Calculated properties

Within HSE06 hybrid DFT, P42/nmc tetragonal ZrO2, Sr on 6.25% of cation sites, compensating O vacancies on 3.12% of O sites (no applied stress, one SQS realization with cell contents Zr30Sr2O62) (remark: not checked against measurements) is found to have a theoretical VBM–CBM gap (counting any defect levels) of 5.71 eV. Within GGA-PBEsol, the Al-site vacancy at the Al2Lu(100) surface (C15, Lu-terminated) (unreconstructed surface, lowest-energy termination) (remark: the same calculation in r2SCAN missed its lab check on pure metals' adatoms; its lowest form is Lu vacancy plus Lu on Al's site; this ideal face wouldn't be stable in equilibrium) is found to have a hopping barrier in the faster of two perpendicular in-plane directions of 1.30 eV, an activation energy of diffusion, formation plus migration (along the faster of two perpendicular surface axes, stoichiometric crystal at 300 °C) of 1.72 eV, a migration barrier counted from the lowest metastable state on its path (along the faster of two perpendicular surface axes) of 0.81 eV, a hopping barrier in the slower of two perpendicular in-plane directions of 2.16 eV, an activation energy of diffusion, formation plus migration (along the slower of two perpendicular surface axes, stoichiometric crystal at 300 °C) of 2.57 eV and a migration barrier counted from the lowest metastable state on its path (along the slower of two perpendicular surface axes) of 1.66 eV. gaseous PdOF (name: fluorooxopalladium) was studied in ωB97M-V//ωB97X-D3(BJ), where its Pd 4d character of the orbital vacated on vertical ionization equals 48 %, its F 2p character of the orbital vacated on vertical ionization equals 19 %, its O 2p character of the orbital vacated on vertical ionization equals 12 %, its Pd 5s character of the orbital vacated on vertical ionization equals 8 %, its fraction of the vertically ionized orbital outside the occupied free-atom shells equals 13 % and its root-mean-square radius of the orbital emptied on vertical ionisation equals 1.4 angstrom. The point defect Cr_Si in 4H-SiC (lowest formation energy configuration for each q) was studied in HSE06 hybrid DFT (remark: not checked against measurements), where its Ω_rel for q = +1 with E_F at the valence-band maximum equals 1.0 Å^3, its relaxation volume in charge state +1 with the Fermi level at the conduction band minimum equals 1.4 Å^3, its change in formation energy per unit tensile biaxial strain in the (001) plane for charge state +1 with the Fermi level at the valence band maximum equals -65 meV/%, its dE_f/dε for uniaxial stress ∥ [100] (ε > 0 in tension, q = +1, E_F = E_VBM, min. over orientations) equals -29 meV/% and its strain coefficient of the formation energy (tension positive) for uniaxial loading along [100] with free lateral relaxation, most positive over orientations, charge +1, Fermi level at E_V equals -18 meV/%. Within r2SCAN meta-GGA, a Ga atom (bonded to 4 O; 3.94 Å from the defect) at interstitial H (charge +1; as a hydroxyl; nearest metals Zn at 2.4 Å, In at 2.7 Å, In at 2.9 Å, Zn at 2.9 Å and In at 2.9 Å) in amorphous form of InGaZnO4 (remark: not checked against measurements; a learned potential made the glass; includes a lasting rearrangement of the glass; without the cell's charged background, about 0.2 eV higher per unit of positive charge; with the core hole its sign may differ) is found to have an initial-state Ga 1s core-level shift (CLS) from the mean Ga binding energy in the defect-free film of 0.18 eV and an initial-state Ga 1s core-level binding energy shift relative to the same atom in the defect-free structure of -0.01 eV. the reaction Rh(EtCp)(chd)* → Rh(cyclo[C(CHCH3)CHCHCHCH])(chd)* + H* on Rh(111) precovered with 10.2 H per nm² (1.57 nm² cell, chd: 1,3-cyclohexadiene) was studied in harmonic transition-state theory on r²SCAN+rVV10//rev-vdW-DF2 (remark: the same calculation in rev-vdW-DF2 missed its lab check on clean surfaces' barriers; the slab's lower magnetic state isn't used; may be too fast, as any rise to the separated fragments isn't counted), where its log10 of the forward rate constant in s⁻¹ at 200 °C equals 11.9, its log10 of the forward rate constant in s⁻¹ at 300 °C equals 12.0 and its log10 of the forward rate constant in s⁻¹ at 400 °C equals 12.1. Within r2SCAN meta-GGA, a vacancy of Ge in alpha-quartz GeO2 (P3121) (charge -2) (remark: such values missed their lab check) is found to have an initial-state Ge 2p BE shift vs. pristine bulk (one atom, 3.1 Å from defect center) of -1.62 eV, an initial-state Ge 2p BE shift vs. pristine bulk (one atom, 3.2 Å from defect center) of -0.58 eV, an initial-state ΔBE(O 1s) w.r.t. perfect crystal (one atom at r = 3.7 Å from defect center, 3rd highest value of 3 site types at this r) of -1.45 eV, an O 1s BE shift vs. defect-free bulk in the initial-state approximation (single atom 3.7 Å from the defect centre, 2nd highest in value of 3 environments at this distance) of -0.91 eV, an initial-state O 1s ΔBE referenced to the defect-free host (1 atom, distance to defect center 3.7 Å, algebraic maximum over 3 nonequivalent sites at that distance) of -0.79 eV and an initial-state O 1s BE shift vs. pristine bulk (one atom, 3.8 Å from defect center) of -1.02 eV. A freestanding 0.44-nm-diameter nanowire oriented along the [111] direction of RuAl (Pm-3m) (wire stoichiometry Al3Ru3, 6 atoms in the 1D unit cell) was studied in RPBE on rescaled r²SCAN geometries (remark: this method missed its lab check on elements' work functions), where its work function equals 4.43 eV.